Calculated properties

| Compound | Case | Theory | Remark | Result |
|---|---|---|---|---|
| aqueous Zr(OH)3-OZr(OH)3 + F⁻ reaction (Zr–O cleavage, ZrO2 cluster model) | 1 further explicit water, etchant at 1 mol/L, a path on which the metal first binds the new group | LC-ωPBE-D3(BJ)/SMD//B3LYP-D4 | this method missed its lab check; the metal has fewer neighbors than in many solids, so may react far more easily than its film; the metal may hold too few waters; with so few waters the barrier may be far off; ωB97M-V's barriers on metals are below measured ones; forms with a further bridge, which can be much lower, were left out | Gibbs free energy of activation ΔG‡ at 25 °C for the greatest climb from the reactants or any previously reached minimum 61.6 kJ/mol; log10 of the per-bond transition state theory rate in s⁻¹ at 25 °C in 1 M etchant 2.0 |
| Si–O bond cleavage in Si(OH)3-OH via acid hydrolysis with H3O⁺ in water | 1 further explicit water, etchant at 1 mol/L, associative path | DLPNO-CCSD(T)/CBS//B3LYP-D4 plus ωB97M-V/SMD solvation | this method missed its lab check; with so few waters the barrier may be far off | Gibbs free energy of activation ΔG‡ at 25 °C for the greatest climb from the reactants or any previously reached minimum 58.6 kJ/mol; log10 of the per-bond transition state theory rate in s⁻¹ at 25 °C in 1 M etchant 2.5 |
| Si-H cleavage by NH2O⁻(aq) in SiH3-H | 3 further explicit waters, etchant at 1 mol/L, associative path | ωB97M-V/C-PCM//B3LYP-D4 | this method missed its lab check | Gibbs free energy of activation ΔG‡ at 25 °C for the greatest climb from the reactants or any previously reached minimum 62.4 kJ/mol; log10 of the per-bond transition state theory rate in s⁻¹ at 25 °C in 1 M etchant 1.9 |
| Sn–N bond breaking by OH⁻(aq) in the Sn(OH)3-NHSn(OH)3 cluster model of an oxidized Sn nitride surface | 3 further explicit waters, etchant at 1 mol/L, hydrolysis | ωB97M-V/SMD//B3LYP-D4 | this method missed its lab check; the metal has fewer neighbors than in many solids, so may react far more easily than its film; the metal may hold too few waters; ωB97M-V's barriers on metals are below measured ones; forms with a further bridge, which can be much lower, were left out | Gibbs free energy of activation ΔG‡ at 25 °C for the greatest climb from the reactants or any previously reached minimum 63.1 kJ/mol; log10 of the per-bond transition state theory rate in s⁻¹ at 25 °C in 1 M etchant 1.7 |
| hydrolytic Ge–O scission in aqueous acid (H3O⁺) of the Ge(OH)3-OSiH3 cluster representing the oxide of SiGe | 1 further explicit water, etchant at 1 mol/L, associative path | DLPNO-CCSD(T)/CBS//B3LYP-D4 plus ωB97M-V/SMD solvation | this method missed its lab check; with so few waters the barrier may be far off | Gibbs free energy of activation ΔG‡ at 25 °C for the greatest climb from the reactants or any previously reached minimum 65.0 kJ/mol; log10 of the per-bond transition state theory rate in s⁻¹ at 25 °C in 1 M etchant 1.4 |
| the aqueous cleavage of the In-P bond of In(OH)2(H2O)-PH2 (a cluster model of InP) by OH⁻ | 4 further explicit waters, etchant at 1 mol/L, hydrolysis | LC-ωPBE-D3(BJ)/SMD//B3LYP-D4 | this method missed its lab check; the metal has fewer neighbors than in many solids, so may react far more easily than its film; the metal may hold too few waters; ωB97M-V's barriers on metals are below measured ones | Gibbs free energy of activation ΔG‡ at 25 °C for the greatest climb from the reactants or any previously reached minimum 102.2 kJ/mol; log10 of the per-bond transition state theory rate in s⁻¹ at 25 °C in 1 M etchant -5.1 |
| the aqueous cleavage of the Si-O bond of Si(OSiH3)(OH)2-OSiH3 (a cluster model of SiO2) by OH⁻ | no further explicit waters, etchant at 1 mol/L, associative path | DLPNO-CCSD(T)/CBS//B3LYP-D4 plus ωB97M-V/SMD solvation | this method missed its lab check; with so few waters the barrier may be far off | Gibbs free energy of activation ΔG‡ at 25 °C for the greatest climb from the reactants or any previously reached minimum 60.7 kJ/mol; log10 of the per-bond transition state theory rate in s⁻¹ at 25 °C in 1 M etchant 2.2 |
| Ge–Si bond oxidation reaction between Ge(SiH3)(OH)2-SiH3 (cluster representation of SiGe) and the aqueous H2O2/NH3 system | 3 further explicit waters, etchant at 1 mol/L, its parts already together, multistep oxidation | ωB97M-V/SMD//B3LYP-D4 | this method missed its lab check; ωB97M-V's barriers for Ge and SiGe are far above those from measured etch rates | Gibbs free energy of activation ΔG‡ at 25 °C for the greatest climb from the reactants or any previously reached minimum 47.9 kJ/mol; log10 of the per-bond transition state theory rate in s⁻¹ at 25 °C with 1 M preformed etchant complex 4.4 |
| Ge–N bond scission by H3PO4(aq) in the GeF3-NH2 cluster model of an oxidized Ge nitride surface | 3 further explicit waters, etchant at 1 mol/L, an alternative to the lowest path found, associative path | ωB97M-V/C-PCM//B3LYP-D4 | this method missed its lab check; rough, as a constrained structure stands in for a saddle | Gibbs free energy of activation ΔG‡ at 25 °C for the greatest climb from the reactants or any previously reached minimum 96.2 kJ/mol |
| the aqueous cleavage of the Ge-Ge bond of GeH(GeH3)(OH)-GeH3 (a cluster model of germanium) by F⁻ with NH4⁺ | 3 further explicit waters, etchant at 1 mol/L, its parts already together, an alternative to the lowest path found, direct path with no adduct | ωB97M-V/C-PCM//B3LYP-D4 | this method missed its lab check; ωB97M-V's barriers for Ge and SiGe are far above those from measured etch rates | Gibbs free energy of activation ΔG‡ at 25 °C for the greatest climb from the reactants or any previously reached minimum 125.9 kJ/mol |
| the aqueous cleavage of the Mo-O bond of MoO2(OH)-OMoO2OH (a cluster model of MoO3) by HF | 3 further explicit waters, etchant at 1 mol/L, a path on which the metal first binds the new group | ωB97M-V/SMD//B3LYP-D4 | this method missed its lab check; the metal has fewer neighbors than in many solids, so may react far more easily than its film; the metal may hold too few waters; ωB97M-V's barriers on metals are below measured ones; forms with a further bridge, which can be much lower, were left out | Gibbs free energy of activation ΔG‡ at 25 °C for the greatest climb from the reactants or any previously reached minimum 37.8 kJ/mol; log10 of the per-bond transition state theory rate in s⁻¹ at 25 °C in 1 M etchant 6.2 |
| aqueous-phase HO2⁻ oxidation of the Si-H bond, with SiH2(NH2)-H as a cluster model of hydrogen-rich nitride or polysilazane | 3 further explicit waters, etchant at 1 mol/L, an alternative to the lowest path found, multistep oxidation | PBE0-D3(BJ)/SMD//B3LYP-D4 | this method missed its lab check; rough, as a constrained structure stands in for a saddle | Gibbs free energy of activation ΔG‡ at 25 °C for the greatest climb from the reactants or any previously reached minimum 72.8 kJ/mol |
| the aqueous cleavage of the Si-N bond of SiF3-N(SiH3)2 (a cluster model of silicon nitride) by F⁻ | 4 further explicit waters, etchant at 1 mol/L, an alternative to the lowest path found, associative path | r²SCAN-D4/SMD//B3LYP-D4 | this method missed its lab check; rough, as a constrained structure stands in for a saddle; ωB97M-V's Si-N barriers are far below those from measured etch rates | Gibbs free energy of activation ΔG‡ at 25 °C for the greatest climb from the reactants or any previously reached minimum 39.9 kJ/mol |
| Si-H bond oxidation by H2O2 in aqueous solution (Si cluster model Si(SiH3)3-H) | 6 further explicit waters, etchant at 1 mol/L, one-step oxidation | ωB97M-V/SMD//B3LYP-D4 | this method missed its lab check | Gibbs free energy of activation ΔG‡ at 25 °C for the greatest climb from the reactants or any previously reached minimum 147.1 kJ/mol; log10 of the per-bond transition state theory rate in s⁻¹ at 25 °C in 1 M etchant -13.0; decimal logarithm of the second-order Eyring rate coefficient per bond in dm³ mol⁻¹ s⁻¹ at 25 °C and infinite dilution -13.0 |
| H3PO4-assisted hydrolysis of the Si–N bond in the silicon nitride cluster model Si(NHSiH3)2(NH2)-NH2 in aqueous solution | 3 further explicit waters, etchant at 1 mol/L, associative path | ωB97M-V/C-PCM//B3LYP-D4 | this method missed its lab check; another of the molecules may react from a side branch more easily; ωB97M-V's Si-N barriers are far below those from measured etch rates | Gibbs free energy of activation ΔG‡ at 25 °C for the greatest climb from the reactants or any previously reached minimum 57.7 kJ/mol; log10 of the per-bond transition state theory rate in s⁻¹ at 25 °C in 1 M etchant 2.7 |
| the aqueous cleavage of the Y-O bond of YCl2(H2O)-OY(OH)2(H2O) (a cluster model of Y2O3) by H2O2 (keeping its O-O bond) | 3 further explicit waters, etchant at 1 mol/L, a path on which the metal first binds the new group | PBE0-D3(BJ)/SMD//B3LYP-D4 | this method missed its lab check; the metal has fewer neighbors than in many solids, so may react far more easily than its film; the metal may hold too few waters; ωB97M-V's barriers on metals are below measured ones; forms with a further bridge, which can be much lower, were left out | Gibbs free energy of activation ΔG‡ at 25 °C for the greatest climb from the reactants or any previously reached minimum 37.2 kJ/mol; log10 of the per-bond transition state theory rate in s⁻¹ at 25 °C in 1 M etchant 6.3 |